Calculated properties

compound	symmetry	system	theory	remark	result
TaN(001)–amorphous HfO2–TaN(001) junction with O added at an areal density of 4.8 nm⁻²	-	N atom (bonded to 1 Ta at 1.90 Å and 2 Hf at 2.19 Å; 0.1 Å from the defect's centre; 1.9 Å into the amorphous HfO2 from the electrode's outer plane) at an O vacancy (2.0 Å into the amorphous HfO2 from the electrode's outer plane) in a stack	PBEsol ΔSCF on r2SCAN geometries	atoms' shifts narrowly missed their lab check; one small model of the interface; the stack has a lower, rebuilt form; includes a wider rearrangement of the stack; atoms move off their sites	N 1s BE shift vs. the same atom without the defect -1.45 eV; N 1s initial-state shift referenced to the same atom without the defect -1.45 eV; N 1s ΔBE, final-state part (with defect minus without, same atom) 0.00 eV
hydroxylated hexagonal La2O3(0001) surface with 10.0 OH/nm²	-	reaction O-H* + O-ZrCl3* → (O)2ZrCl2* + HCl (later ligand exchange; following O-H* + ZrCl4 → O-ZrCl3* + HCl; the grafted Zr is bonded to one O and two OH of the surface), 1.20 nm² cell	ωB97M-V//r2SCAN+rVV10	not checked against measurements; may be largely strain; other bonds change too	energy change of reaction, final state = separated products 2.46 eV; pre-desorption reaction energy (to adsorbed products) 1.72 eV; desorption energy of the gas-phase product 0.75 eV
conversion of the ring species cyclo[CCH(O)CH2CH2CCHCH2CH2]* to cyclo[CCH(O)CH2CH2CCHCHCH2]* with release of H* onto Rh(100)	-	-	RPBE//rev-vdW-DF2	not checked against measurements	ΔrE for separately adsorbed species -0.44 eV
near-interface Si vacancy in Si3N4/Si(111)	-	4.6 Å into the Si from interface 1, at a site bonded to 4 Si	HSE06	one site in one model; a nearby site is lower; a lower state of another sort isn't counted; this method missed its lab check	Fermi level above the amorphous Si3N4 VBM at which charge states 0 and -1 have equal formation energy 2.25 eV; trap level (0/-1) below EC of a-Si3N4 2.19 eV
clean GaN(10-10)	-	F atom (in F5W; bonded to W; F-W 1.83 Å; one of 3 alike) of the adsorbed product of the step WF6 → WF5* + F*, coverage 1.01 per nm²	r2SCAN ΔSCF on r2SCAN+rVV10 geometries	not checked against measurements; the product may have lower forms	initial-state component of the F 1s binding energy shift with respect to F bound to W in gaseous WF6 -0.96 eV
CCHCHCHCO* fragmentation step giving CHCHCHC* + CO* on an Pt(111) slab	-	-	harmonic transition-state theory on rev-vdW-DF2	this method missed its lab check on barriers	log10(k1/s⁻¹), forward step, T = 200 °C 8.4; log10(k1/s⁻¹), forward step, T = 300 °C 9.4; log10(k1/s⁻¹), forward step, T = 400 °C 10.1; base-10 logarithm of the per-site reverse rate constant in s⁻¹ at 300 °C and unit coverages 4.0
amorphous InGaZnO4	-	In atom (bonded to 4 O and 1 H; to 4 O without the defect; 1.81 Å from the defect) at an O vacancy with one H 3.5 Å away (charge -1; as H on metal; the missing O was bonded to 3 In and 1 Ga; the metals nearest to the vacant site are In at 1.6 Å, In at 1.8 Å, In at 2.2 Å, Zn at 3.5 Å and Ga at 3.6 Å)	r2SCAN	not checked against measurements; a learned potential made the glass; metals trap two of the electrons, and in HSE06 such forms are almost never as stable as charge +1; without the cell's charged background, about 0.2 eV higher per unit of positive charge; with the core hole its sign may differ	initial-state In 1s core-level binding energy shift relative to the In average in the defect-free film -0.13 eV; initial-state chemical shift of the In 1s XPS binding energy from the same atom's defect-free value -0.01 eV
O dangling bond (backed by two Hf) with Cl in place of the O near the interface of amorphous HfO2 on monolayer MoS2	-	1.4 Å into the amorphous HfO2 from interface 2	HISS	one site in one model; shallow levels aren't counted	energetically favoured defect charge q throughout the energy gap of single-layer MoS2 0.00 e
amorphous HfO2 with 6.7 F per nm²	-	O atom (bonded to H and C, and to Hf of the surface; donating an H bond to F) of intact adsorbed MeOH, coverage 0.84 per nm²	HSE06 ΔSCF on r2SCAN+rVV10 geometries	its lab check passed, but had no case like this; one small patch, and a learned potential made the glass; the surface is metastable, as it has a lower form; a bond of the surface opens	EB(O 1s) (adsorbate-free surface E_vac = 0, calibrated to one experimental line) 539.56 eV; O 1s binding energy shift relative to the substrate peak 3.94 eV
S diffusion along the coincidence interface of Cu(111) with Al-terminated wurtzite AlN(0001)	-	matched at 13:9 surface cells, rotated by 13.9°, AlN strained by -2.2% and -2.2%	PBEsol	the same calculation in r2SCAN missed its lab check; an idealized interface	segregation energy relative to the most stable site in bulk Cu (negative = favourable) -1.11 eV
SnSSe (S/Sn/Se, bottom to top) atop monolayer PtSe2, AbC AcB stacking	-	sites lettered from the bottom, anions in capitals, strained to a common lattice	rev-vdW-DF2 with spin-orbit coupling	not checked against measurements; rough, as the gap is nearly or fully closed	E_VBM relative to the top-surface vacuum level, at k = Γ + 0.34(K − Γ) -5.337 eV; VBM weight on layer 1 from the bottom 88 %; VBM weight on layer 2 from the bottom 12 %; E_CBM at M w.r.t. the vacuum above the top surface -5.336 eV; fraction of the CBM probability density in layer 1 from the bottom 3 %; fraction of the CBM probability density in layer 2 from the bottom 97 %
surface-hydroxylated m-ZrO2(-111) (4.5 OH_br/nm²)	-	C atom (in C7H10NZr; bonded to H, 2 C and Zr; one of 5 alike) of the adsorbed product of the step O-Zr(C5H5)(NMe2)2* → O-Zr(C5H5)(NMeCH2)* + HNMe2 (earlier: ZrCp(NMe2)3 binds at O-H and loses NMe2 as HNMe2), coverage 0.75 per nm²	PBEsol ΔSCF on r2SCAN+rVV10 geometries	its lab check passed, but had no case like this; the product may have lower forms	EB(C 1s) (adsorbate-free surface E_vac = 0, calibrated to one experimental line) 289.33 eV
CoSi2	Fm-3m	randomly placed Cl atoms on Co sites, 12.1 per 100 lattice sites, or 36% of the Co sites, atoms at rest, averaged over directions	r2SCAN + Kubo-Greenwood on PBEsol geometries	the true value may be far higher, owing to localization; the lattice partly rebuilt itself on relaxing; a cell changed shape, which a film might not allow; not fully relaxed	residual resistivity ρ0 511 micro-ohm cm; ρ_res/c (c = defect concentration) 42 μΩ cm per % of sites
(Ba, Nb) co-doped monoclinic HfO2 (P21/c) with 3.12% Ba and 6.25% Nb on the cation sites	-	stress-free, one quasi-random Hf29Nb2BaO64 cell	HSE06 on r2SCAN+rVV10 geometries	not checked against measurements	computed VBM–CBM gap (counting any defect levels) 4.26 eV
Et2Zn on the bare (110) face of GaP	-	coverage 0.80 per nm², reacted: split into ZnC2H5 (on P) and C2H5 (on Ga), 1 Zn-C bond opened	RPBE-D3//r2SCAN+rVV10	the same calculation in r2SCAN+rVV10 missed its lab check; other products may be lower	reactive adsorption energy relative to the gas-phase molecule (negative = exothermic) -1.63 eV
Ga-site vacancy close to the Al2O3/In0.5Ga0.5As(001) interface (As-terminated substrate)	-	8.4 Å into the In0.5Ga0.5As from interface 2, the lower As-terminated (001) face of In0.5Ga0.5As against Al2O3, at a site bonded to 4 As	r2SCAN	one site in one model; the same calculation in HSE06 missed its lab check	spacing of the (q/q−1) and (q+1/q) charge transition levels, U_eff = ε(q/q−1) − ε(q+1/q), at q = -2 0.38 eV
non-crystalline In–Ga–Zn oxide with [In]:[Ga]:[Zn] = 1:1:4	-	Zn atom (neighbours O at 1.91, 1.93 and 2.00 Å; H at 1.75 Å; nearest metal Zn at 2.82 Å; 1.75 Å from the defect) at an O vacancy holding one H (charge -1; as H on metal; the missing O was bonded to 1 In and 3 Zn; nearest metals Zn at 1.7 Å, Zn at 1.9 Å, Zn at 2.0 Å, In at 2.4 Å and Zn at 3.6 Å)	HSE06 on r2SCAN geometries	such values missed their lab check; a learned potential made the glass; it may ionize in a larger cell; metals trap two of the electrons, and in HSE06 such forms are almost never as stable as charge +1; includes a lasting rearrangement of the glass	zinc-67 quadrupolar coupling C_Q -26.9 MHz; EFG asymmetry parameter η 0.62
an α-In2Se3-type monolayer of AlGaS2Se (S-Al-Se-Ga-S from the bottom)	-	the polar form is the one with its fourfold metal below, in a form with the polarity reversed, on its own relaxed lattice	r2SCAN	not checked against measurements	total energy referenced to the polar state -349.57 meV per 5-atom cell
wet chemical oxidation of the Ge-Si bond in SiGe (cluster model Ge(SiH3)(OH)2-SiH3) by aqueous H2O2	-	no further explicit waters, etchant at 1 mol/L, multistep oxidation	ωB97M-V/C-PCM//B3LYP-D4	this method missed its lab check; ωB97M-V's barriers for Ge and SiGe are far above those from measured etch rates	maximum Gibbs energy rise from the reactants or any minimum to a later transition state at 25 °C 112.8 kJ mol⁻¹; log10 of the reaction rate per bond in 1/s from the Eyring equation at 25 °C with 1 M etchant -7.0
the reaction Si2Cl6* → SiCl2SiCl3* + Cl* on Si-terminated NbSi2(10-12) precovered with 3.3 N(CH3)2 per nm²	-	1.53 nm² cell	rev-vdW-DF2	this method missed its lab check on clean surfaces' barriers; the layer rearranges into a higher form than its reference, and a lower one may exist; the search may have missed a lower arrangement of the layer; getting through the layer probably has a higher barrier; it binds differently on the clean surface	ETS(covered) − ETS(clean), both relative to the gas phase -0.30 eV
initially bare α-quartz SiO2(0001), closed by siloxane bridges, after replacing 4.9 O per nm² by S	-	reaction O(surface) + H2S(g) → S(surface) + H2O(g), 1.44 nm² cell	HSE06//r2SCAN+rVV10	not checked against measurements	mean energy change of the reaction on going from zero to this coverage 1.25 eV; average ΔE of reaction over the coverage range from 3.5 per nm² to the present coverage 1.19 eV
4H-SiC	P6_3mc	Mg on the Si site adjacent to Sc on the Si site, 4H polytype, charge 0, spin 3/2, on the hexagonal site of Si and the quasi-cubic site of Si, about Cs symmetry	PBEsol on HSE06 geometries	such values missed their lab check; the ground state is unsure; not corrected for spin contamination; values under 150 MHz may be the supercell's; D's sign means little	spin-spin dipolar zero-field splitting parameter D -206 MHz; absolute value of the rhombic ZFS parameter E (spin-spin part) 62 MHz
MoBr4(a) + H(a) → MoBr3(a) + HBr(a) on Mo5Si3(110) (Si-terminated)	-	-	r2SCAN+rVV10//rev-vdW-DF2	the same calculation in rev-vdW-DF2 missed its lab check; the path's real top is probably higher; only an estimate, as no saddle converged	reaction barrier referenced to the separately adsorbed reactants 2.73 eV
amorphous In-Zn oxide (In:Zn = 2:1)	-	O atom (neighbours In at 2.07 Å (which has 5 O), In at 2.21 Å (5 O), In at 2.26 Å (6 O), In at 2.28 Å (6 O); 2.63 Å from the defect) at interstitial H (charge -1; as H on metal; nearest metals In at 1.8 Å, In at 1.9 Å, Zn at 2.9 Å, In at 3.0 Å and In at 3.2 Å)	r2SCAN	not checked against measurements; a learned potential made the glass; usually not the lowest form at this charge; without the cell's charged background, about 0.2 eV higher per unit of positive charge; with the core hole its sign may differ	initial-state O 1s core-level binding energy shift relative to the O average in the defect-free film -0.19 eV; initial-state chemical shift of the O 1s XPS binding energy from the same atom's defect-free value -0.60 eV